Calculated properties

compound	space group	case	method	remark	result
tetragonal N<sub>3</sub>Nb<sub>4</sub>	-	r2SCAN structure	PBEsol	-	ballistic conductance per area (across the (001) plane) 0.602 ×10¹⁵ S/m²; ballistic conductance per area (across the (100) plane) 0.761 ×10¹⁵ S/m²; ballistic conductance per area (across the (110) plane) 0.725 ×10¹⁵ S/m²; ballistic conductance per area (across the (101) plane) 0.765 ×10¹⁵ S/m²; ballistic conductance per area (across the (111) plane) 0.737 ×10¹⁵ S/m²
hexagonal BGe<sub>3</sub>Ta<sub>5</sub>	P6<sub>3</sub>/mcm, no. 193	r2SCAN structure	LAK	-	ballistic conductance per area (across the (0001) plane) 0.554 ×10¹⁵ S/m²; ballistic conductance per area (across the (10-10) plane) 0.410 ×10¹⁵ S/m²; ballistic conductance per area (across the (11-20) plane) 0.414 ×10¹⁵ S/m²; ballistic conductance per area (across the (10-11) plane) 0.495 ×10¹⁵ S/m²
B19 WIr	Pmma	-	HSE06	not checked against measurements	ballistic conductance per area (across the (001) plane) 0.754 ×10¹⁵ S/m²; ballistic conductance per area (across the (100) plane) 0.978 ×10¹⁵ S/m²; ballistic conductance per area (across the (010) plane) 0.985 ×10¹⁵ S/m²; ballistic conductance per area (across the (110) plane) 1.03 ×10¹⁵ S/m²; ballistic conductance per area (across the (101) plane) 0.919 ×10¹⁵ S/m²; ballistic conductance per area (across the (011) plane) 0.970 ×10¹⁵ S/m²
tetragonal GeTeZr	P4/nmm, no. 129	r2SCAN structure	LAK	-	ballistic conductance per area (across the (001) plane) 0.0733 ×10¹⁵ S/m²; ballistic conductance per area (across the (100) plane) 0.302 ×10¹⁵ S/m²; ballistic conductance per area (across the (110) plane) 0.280 ×10¹⁵ S/m²; ballistic conductance per area (across the (101) plane) 0.286 ×10¹⁵ S/m²; ballistic conductance per area (across the (111) plane) 0.271 ×10¹⁵ S/m²
hexagonal KPb<sub>2</sub> intermetallic	P6<sub>3</sub>/mmc, no. 194	r2SCAN structure	PBEsol	-	ballistic conductance per area (across the (0001) plane) 0.302 ×10¹⁵ S/m²; ballistic conductance per area (across the (10-10) plane) 0.314 ×10¹⁵ S/m²; ballistic conductance per area (across the (11-20) plane) 0.334 ×10¹⁵ S/m²; ballistic conductance per area (across the (10-11) plane) 0.336 ×10¹⁵ S/m²
rock-salt tantalum carbide	Fm-3m, no. 225	-	PBEsol	not checked against measurements	ballistic conductance per area (across the (001) plane) 0.952 ×10¹⁵ S/m²; ballistic conductance per area (across the (110) plane) 1.09 ×10¹⁵ S/m²; ballistic conductance per area (across the (111) plane) 1.15 ×10¹⁵ S/m²; ballistic conductance per area (mean over all planes) 1.08 ×10¹⁵ S/m²
A15 Nb3Si	Pm-3n	r2SCAN structure	LAK	the lattice has imaginary phonons at 295 K in one or more functionals	ballistic conductance per area (across the (001) plane) 0.748 ×10¹⁵ S/m²; ballistic conductance per area (across the (110) plane) 0.806 ×10¹⁵ S/m²; ballistic conductance per area (across the (111) plane) 0.823 ×10¹⁵ S/m²
D022 Al3Nb	I4/mmm	D022 structure	r2SCAN	not checked against measurements	ballistic conductance per area (across the (001) plane) 0.101 ×10¹⁵ S/m²; ballistic conductance per area (across the (100) plane) 0.0872 ×10¹⁵ S/m²; ballistic conductance per area (across the (110) plane) 0.0855 ×10¹⁵ S/m²; ballistic conductance per area (across the (101) plane) 0.0947 ×10¹⁵ S/m²; ballistic conductance per area (across the (111) plane) 0.0909 ×10¹⁵ S/m²; ballistic conductance per area (mean over all planes) 0.0967 ×10¹⁵ S/m²
half-Heusler InLiSn	-	r2SCAN structure	LAK	its Fermi surface is small, so slight doping could change this greatly	ballistic conductance per area (across the (001) plane) 0.0126 ×10¹⁵ S/m²; ballistic conductance per area (across the (110) plane) 0.0123 ×10¹⁵ S/m²; ballistic conductance per area (across the (111) plane) 0.0118 ×10¹⁵ S/m²
orthorhombic yttrium aluminum germanide YAlGe	Cmcm, no. 63	r2SCAN structure, axes a < c < b	LAK	-	ballistic conductance per area (across the (111) plane) 0.400 ×10¹⁵ S/m²
orthorhombic molybdenum cobalt boride Mo<sub>2</sub>CoB<sub>2</sub>	Immm, no. 71	r2SCAN structure, axes a < b < c	r2SCAN	-	ballistic conductance per area (across the (111) plane) 0.731 ×10¹⁵ S/m²
hexagonal scandium rhodium germanide ScRhGe	P-62m, no. 189	r2SCAN structure	LAK	-	ballistic conductance per area (across the (0001) plane) 0.770 ×10¹⁵ S/m²; ballistic conductance per area (across the (10-10) plane) 0.141 ×10¹⁵ S/m²; ballistic conductance per area (across the (11-20) plane) 0.142 ×10¹⁵ S/m²; ballistic conductance per area (across the (10-11) plane) 0.645 ×10¹⁵ S/m²
orthorhombic hafnium antimonide HfSb	Cmcm, no. 63	r2SCAN structure, axes a < b < c	PBEsol	-	ballistic conductance per area (across the (111) plane) 0.273 ×10¹⁵ S/m²
rhombohedral ClHSc	R-3m, no. 166	r2SCAN structure	HSE06	without dispersion, so weakly bound layers or chains may lie too far apart	ballistic conductance per area (across the (0001) plane) 0.00778 ×10¹⁵ S/m²; ballistic conductance per area (across the (10-10) plane) 0.101 ×10¹⁵ S/m²; ballistic conductance per area (across the (11-20) plane) 0.101 ×10¹⁵ S/m²; ballistic conductance per area (across the (10-11) plane) 0.101 ×10¹⁵ S/m²
cubic Sr<sub>2</sub>Rh intermetallic	Fm-3m, no. 225	r2SCAN structure	LAK	the lattice has imaginary phonons at 295 K in one or more functionals	ballistic conductance per area (across the (001) plane) 0.416 ×10¹⁵ S/m²; ballistic conductance per area (across the (110) plane) 0.450 ×10¹⁵ S/m²; ballistic conductance per area (across the (111) plane) 0.470 ×10¹⁵ S/m²
Zr2PdSb3	P-4m2	r2SCAN structure	r2SCAN	-	ballistic conductance per area (across the (001) plane) 0.157 ×10¹⁵ S/m²; ballistic conductance per area (across the (100) plane) 0.485 ×10¹⁵ S/m²; ballistic conductance per area (across the (110) plane) 0.419 ×10¹⁵ S/m²; ballistic conductance per area (across the (101) plane) 0.447 ×10¹⁵ S/m²; ballistic conductance per area (across the (111) plane) 0.404 ×10¹⁵ S/m²
hexagonal CaGaSn intermetallic	P6<sub>3</sub>/mmc, no. 194	r2SCAN structure	r2SCAN+SOC	-	ballistic conductance per area (across the (0001) plane) 0.0799 ×10¹⁵ S/m²; ballistic conductance per area (across the (10-10) plane) 0.0704 ×10¹⁵ S/m²; ballistic conductance per area (across the (11-20) plane) 0.0681 ×10¹⁵ S/m²; ballistic conductance per area (across the (10-11) plane) 0.0716 ×10¹⁵ S/m²
B2 MgTl	Pm-3m	r2SCAN structure	LAK	-	ballistic conductance per area (across the (001) plane) 0.774 ×10¹⁵ S/m²; ballistic conductance per area (across the (110) plane) 0.854 ×10¹⁵ S/m²; ballistic conductance per area (across the (111) plane) 0.896 ×10¹⁵ S/m²
tetragonal tantalum molybdenum nitride TaMoN	P4/nmm, no. 129	r2SCAN structure	HSE06	the lattice has imaginary phonons at 295 K in one or more functionals	ballistic conductance per area (across the (001) plane) 0.194 ×10¹⁵ S/m²; ballistic conductance per area (across the (100) plane) 0.723 ×10¹⁵ S/m²; ballistic conductance per area (across the (110) plane) 0.632 ×10¹⁵ S/m²; ballistic conductance per area (across the (101) plane) 0.674 ×10¹⁵ S/m²; ballistic conductance per area (across the (111) plane) 0.614 ×10¹⁵ S/m²
orthorhombic CaAuCd intermetallic	Pnma, no. 62	r2SCAN structure, axes b < a < c	r2SCAN	-	ballistic conductance per area (across the (111) plane) 0.476 ×10¹⁵ S/m²
niobium tin carbide MAX phase	P6<sub>3</sub>/mmc, no. 194	r2SCAN structure	HSE06	-	ballistic conductance per area (across the (0001) plane) 0.455 ×10¹⁵ S/m²; ballistic conductance per area (across the (10-10) plane) 0.704 ×10¹⁵ S/m²; ballistic conductance per area (across the (11-20) plane) 0.691 ×10¹⁵ S/m²; ballistic conductance per area (across the (10-11) plane) 0.697 ×10¹⁵ S/m²
ZrNi2Si2	I4/mmm	-	RPBE	not checked against measurements	ballistic conductance per area (across the (001) plane) 0.883 ×10¹⁵ S/m²; ballistic conductance per area (across the (100) plane) 0.682 ×10¹⁵ S/m²; ballistic conductance per area (across the (110) plane) 0.657 ×10¹⁵ S/m²; ballistic conductance per area (across the (101) plane) 0.728 ×10¹⁵ S/m²; ballistic conductance per area (across the (111) plane) 0.667 ×10¹⁵ S/m²; ballistic conductance per area (mean over all planes) 0.755 ×10¹⁵ S/m²
L12 NbRh<sub>3</sub>	-	r2SCAN structure	r2SCAN	-	ballistic conductance per area (across the (001) plane) 0.811 ×10¹⁵ S/m²; ballistic conductance per area (across the (110) plane) 0.780 ×10¹⁵ S/m²; ballistic conductance per area (across the (111) plane) 0.789 ×10¹⁵ S/m²
orthorhombic YAu intermetallic	Cmcm, no. 63	r2SCAN structure, axes a < c < b	PBEsol	-	ballistic conductance per area (across the (111) plane) 0.508 ×10¹⁵ S/m²